First-principles data

Q: What does ωB97M-V//ωB97X-D3(BJ) give for the gas-phase dissociation V(O)Me⁺ → VO + CH3⁺ (remark: not checked against measurements)?
A: The dissociation energy at 0 K is 4.34 eV.

Task: estimate the HISS result for Ru on Al's site in wurtzite AlN (P63mc) (net spin 1 μB at charge 0 and 2 μB at charge -1) (remark: the spin is unsure; such values missed their lab check).
Answer: emission FWHM at 0 K for electron capture in charge state 0 0.60 eV and FWHM at 0 K of the luminescence from hole capture by a centre of charge -1 0.58 eV

Task: estimate the DFT-LDA result for a 3-layer stack of MoSi2N4 in AbBcBbA BcCaCcB CbBaBbC stacking (sites lettered from the bottom, anions in capitals) (remark: not checked against measurements).
Answer: lattice constant (fixed at the monolayer value) 2.878 Å, change in electrostatic potential from the bottom vacuum to the top vacuum 135.2 mV and P_2D (out of plane, positive upward) 1.197 pC/m

Task: estimate the ωB97X-D3(BJ) result for gaseous CF2Br2 (name: dibromodifluoromethane).
Answer: zero-point vibrational energy (ZPVE) 0.330 eV, lowest harmonic frequency 169 cm⁻¹ and highest harmonic vibrational frequency 1179 cm⁻¹

Q: What does r²SCAN give for strontium-site molybdenum (MoSr) in cubic perovskite strontium titanate (remark: the spin is unsure)?
A: The unpaired-spin count for q = +4 is 0.0, the unpaired-spin count for q = +3 is 1, the unpaired-spin count for q = +2 is 2, the m_loc(Mo), q = +3, PAW-sphere projection is 0.87 μ_B and the m_loc(Mo), q = +2, PAW-sphere projection is 1.69 μ_B.

Q: What does optB88-vdW//rev-vdW-DF2 give for Al(CH2CHCH2)Cl adsorbed on the Al/Ir termination of IrAl(110) (remark: the same calculation in rev-vdW-DF2 missed its lab check)?
A: The formation energy ΔEf with respect to solid aluminum and gaseous CH4, HCl and H2 is -0.64 eV.

Task: estimate the r²SCAN+rVV10 result for BuSH adsorbed on amorphous SiO2 with 2.1 OSiMe3 and 2.1 OH per nm² (non-dissociative adsorption, θ = 0.69 nm⁻²) (remark: one small patch, and a learned potential made the glass; the surface is metastable, as it has a lower form).
Answer: Q_Bader(adsorbate), net 0.03 e and change in vacuum level on adsorption -0.18 eV

Task: estimate the r²SCAN+rVV10//rev-vdW-DF2 result for the reaction Al(N(CH3)2)(dmap)* → Al(dmap)* + N(CH3)2* on Al/Ni-terminated NiAl(110) (dmap: 1-dimethylamino-2-propoxide) (remark: the same calculation in rev-vdW-DF2 missed its lab check).
Answer: ETS − EIS, with the adsorbed reactant as initial state 1.11 eV

Q: What does r²SCAN on HSE06 geometries give for fluorine in an interstitial position next to oxygen-site fluorine (F_i–F_O) in c-indium oxide (charge +1, spin 1/2, about C1 symmetry, nucleus: In with 5 O at 2.10 to 2.23 Å and 1 F at 2.16 Å, 2.23 Å from the atom with the most spin) (remark: the isotropic part lacks core polarization)?
A: The ¹¹⁵In isotropic hyperfine constant is -156 MHz and the anisotropic ¹¹⁵In hyperfine interaction constant b (A∥ = a + 2b) is 4.16 MHz.

Task: estimate the optB88-vdW//r²SCAN+rVV10 result for the reaction MoO2Cl2 → MoO2Cl* + Cl* on (0001)-oriented wurtzite ZnO with a hydroxyl-terminated surface carrying 5.6 bridged OH groups/nm² (surface cell area 1.08 nm²) (remark: r2SCAN+rVV10 missed its lab check on barriers; a higher saddle may lie on the way; a lower path may exist; includes a rearrangement of the surface; other bonds change too; the polar slab has an unscreened field).
Answer: activation barrier from the adsorbed state 0.21 eV

Q: What does transition-state theory on rev-vdW-DF2//r²SCAN+rVV10 give for the reaction AlMe2(OiPr) → C5H12AlO* + H* (by C-H scission; AlMe2(OiPr) = isopropoxodimethylaluminium) on clean (0001) facet of Co (0.84 nm² surface unit cell, gas-phase pressure of 10 Pa) (remark: this method missed its lab check on sticking probabilities; assumes that the H is carried off; with estimated vibrations)?
A: The lg(r_net / s⁻¹) per site, competing pathways excluded, T = 150 °C is 4.4, the lg(r_net / s⁻¹) per site, competing pathways excluded, T = 250 °C is 4.3, the lg(r_net / s⁻¹) per site, competing pathways excluded, T = 350 °C is 4.3 and the lg(r_net / s⁻¹) per site, competing pathways excluded, T = 450 °C is 4.3.

Q: What does B3LYP-D4/C-PCM with 12 explicit outer waters give for [In(HO2)(OH)(H2O)4]+ (solvent: water) (octahedral, singlet, ligand bound by 1 O, protonated at O; ligand, in any protonation state: peroxide)?
A: The average In–O bond distance to the ligand is 2.125 Å, the average In–OH bond length is 2.106 Å, the mean In–O(aqua) distance is 2.255 Å, the number of H-bonds donated by the solute to the outer waters is 9 and the total number of HBs accepted from the outer solvating waters is 5.

Q: What does r²SCAN give for Mo self-diffusion along the coincidence interface of Mo(110) with bcc Ta(110) (domain matching at 9:8 surface unit cells, 19.5° twist, Ta carrying strains of 1.1% and 1.1%) (remark: this method missed its lab check; an idealized interface; metastable, as the host can rebuild around the defect; an atom of the conductor has entered the other material)?
A: The Evf of Mo is 1.99 eV.

Task: estimate the r²SCAN+rVV10 result for the etch step CCl4(g) → CCl3 (near the surface, with no covalent bond to it) + Cl (on 1 Ti), where the CCl3 is held as a cation (CCl4 breaking its C-Cl bond) on bare anatase TiO2(101) (1.16 nm² cell) (remark: the saddle may be that of another motion).
Answer: ΔE_ZPE for the barrier measured from the adsorbed state -0.01 eV and zero-point contribution to the energy of the transition state above the separated reactants 0.00 eV

Q: What does r²SCAN-D4//ωB97X-D3(BJ) give for the gas-phase ligand-exchange reaction WO2Cl2 + BH3 → WH(O)2Cl + BH2Cl (remark: not checked against measurements)?
A: The enthalpy of reaction at 298 K is 35.1 kJ/mol.

Task: estimate the ωB97M-V//ωB97X-D3(BJ) result for the gas-phase dissociative ionization e⁻ + ZnCl2(CO) → ZnCl2 + CO⁺ + 2 e⁻ (remark: not checked against measurements).
Answer: thermodynamic threshold (T = 0 K) 14.36 eV

Task: estimate the RPBE on rescaled rev-vdW-DF2 geometries result for a single B-for-Sc substitution 2.6 Å under the mixed Al–Sc termination of Al3Sc(111) (B displaced from the lattice site after relaxation) (remark: the same calculation in rev-vdW-DF2 missed its lab check on pure metals).
Answer: substitution energy of B for Sc (B referenced to gas-phase BH3 minus 3/2 H2, Sc to solid Sc) 2.46 eV and energy of the impurity at this site relative to the same kind of site 4.9 Å deep (negative means more stable here) -0.41 eV

Q: What does PBE0-D3(BJ)/SMD//B3LYP-D4 with no outer waters give for [Fe(NH3)(H2O)5]³⁺(aq) + NH3(aq) ⇌ [Fe(NH3)2(H2O)4]³⁺(aq) + H2O (remark: the same calculation in ωB97M-V/SMD missed its lab check; the method's mean absolute error on like measurements is 8.8 log units)?
A: The log stability constant (log₁₀ K) at 25 °C is 6.5.

Q: What does rev-vdW-DF2 give for CCH2CH2C(ads) on Ru(0001) (remark: this method missed its lab check)?
A: The formation energy relative to CH4(g) and H2(g) is 2.76 eV.

Q: What does LAK on r²SCAN geometries give for an In atom (bonded to 5 O; 3.47 Å from the defect) at interstitial H (charge -1; as H on metal; nearest metals Zn at 1.6 Å, Zn at 1.7 Å, Zn at 3.0 Å, Ga at 3.1 Å and Zn at 3.2 Å) in amorphous InGaZnO4 (remark: such values missed their lab check, which had only other elements; a learned potential made the glass; usually not the lowest form at this charge)?
A: The ¹¹⁵In quadrupolar coupling constant C_Q is 267 MHz.

Q: What does r²SCAN-D4//ωB97X-D3(BJ) give for e + LuBr2 → Br + LuBr+ + 2e (dissociative ionization, gas phase) (remark: not checked against measurements)?
A: The thermodynamic threshold (T = 0 K) is 11.01 eV.

Task: estimate the LAK on r²SCAN geometries result for a Ga atom (bonded to 4 O; 3.35 Å from the defect) at an O vacancy holding one H (charge +1; as H on metal; the missing O was bonded to 2 Ga and 1 Zn; nearest metals Ga at 1.9 Å, Zn at 1.9 Å, Ga at 2.4 Å, Ga at 2.4 Å and Ga at 3.4 Å) in a-InGaZnO (In:Ga:Zn = 2:1:1) (remark: such values missed their lab check; a learned potential made the glass).
Answer: C_Q(⁷¹Ga) 12.1 MHz

Q: What does r²SCAN give for hafnium-site iridium (IrHf) in o-hafnium oxide (Pca21, No. 29) (remark: the spin is unsure)?
A: The unpaired-spin count for q = +3 is 2, the unpaired-spin count for q = +2 is 3, the unpaired-spin count for q = 0 is 1, the unpaired-spin count for q = -1 is 0.0, the unpaired-spin count for q = -3 is 0.0 and the m_loc(Ir), q = +3, PAW-sphere projection is 0.87 μ_B.

Task: estimate the rev-vdW-DF2 result for the splitting of adsorbed CH3Br into adsorbed CH3 and one bromine adatom on the silicon-terminated (10-11) plane of hexagonal MoSi2.
Answer: C-Br bond length in the transition state (breaking bond) 2.37 Å, imaginary frequency of the transition state (magnitude, rigid slab) 402 cm⁻¹, net adsorbate charge at the transition state from Bader analysis -0.19 e and ZPVE correction to the forward barrier height -0.05 eV

Q: What does optB88-vdW//rev-vdW-DF2 give for the surface reaction Ni(CH2CHCH2)* → Ni(CH2CHCH)* + H* on the Ni-terminated δ-Ni2Si(100) surface (axes b < a < c) (remark: the same calculation in rev-vdW-DF2 missed its lab check)?
A: The ETS − EIS, with the adsorbed reactant as initial state is 0.85 eV.

Task: estimate the r²SCAN+rVV10 result for HfCl4 adsorbed on a full inhibitor layer of butanal (bound by butanal → C4H7O* + ½ H2; 5.9 per nm²) on bare Mo(110) (1.54 nm² cell) (remark: not checked against measurements).
Answer: E_ads of the molecule (negative = bound) -0.51 eV

Q: What does HSE06 on r²SCAN+rVV10 geometries give for Zn in place of Al at the 180° domain wall on (10-10) in wurtzite AlN (the zigzag inversion boundary IDB*, charge -1, one defect per 93 Å² of wall) (remark: not checked against measurements; uncorrected for its images' field, which can attract the wall)?
A: The Eb to the domain wall (positive if attractive) is 0.053 eV and the abs(ΔE) between the two domains is 0.000 eV.

Task: estimate the RPBE//rev-vdW-DF2 result for beta-ditantalum hydride (remark: not checked against measurements).
Answer: ΔHf(298 K) from Ta(s) and H2(g, 1 bar), harmonic approximation -0.093 eV per atom

Task: estimate the r²SCAN result for a Ga atom (bonded to 4 O; 3.64 Å from the defect) at interstitial H (charge -1; as a hydroxyl; nearest metals Ga at 2.5 Å, Ga at 2.5 Å, Zn at 2.6 Å, Zn at 2.7 Å and Ga at 3.1 Å) in amorphous Ga-Zn oxide (Ga:Zn = 2:1) (remark: such values missed their lab check; a learned potential made the glass; metals trap two of the electrons, and in HSE06 such forms are almost never as stable as charge +1; includes a lasting rearrangement of the glass).
Answer: C_Q(⁷¹Ga) -18.8 MHz and asymmetry ηQ of the quadrupole coupling tensor 0.88

Task: estimate the ωB97M-V without VV10//ωB97X-D3(BJ) result for gaseous WO(NH2)2 (name: diamidooxotungsten).
Answer: molecular dipole moment 3.78 D

Q: What does ωB97M-V//ωB97X-D3(BJ) give for the post-reaction complex of the gas-phase protolysis WF6 + H2O2 → W(OOH)F5 + HF (S = 0) (remark: not checked against measurements)?
A: The relative enthalpy ΔH at 298 K (isolated reactants taken as zero) is -15.2 kJ/mol.

Q: What does transition-state theory on RPBE//r²SCAN+rVV10 give for the reaction Si3H8(g) + H* → SiH3* + Si2H6(g) (exchange with a surface group; the molecule's Si atom gives one of its own H atoms to the leaving group, and takes the surface's) at a surface Si atom at a step's edge on hydrogen-covered silicon (001)-2×1 surface containing nonrebonded SB steps (4.73 nm² supercell) (remark: not checked against measurements)?
A: The log rate (base 10, s⁻¹ per free site) with the gas at 1 Torr as the initial state, at 400 °C is -14.5, the log rate (base 10, s⁻¹ per free site) with the gas at 1 Torr as the initial state, at 600 °C is -10.8, the log rate (base 10, s⁻¹ per free site) with the gas at 1 Torr as the initial state, at 800 °C is -8.5 and the log rate (base 10, s⁻¹ per free site) with the gas at 1 Torr as the initial state, at 1000 °C is -6.8.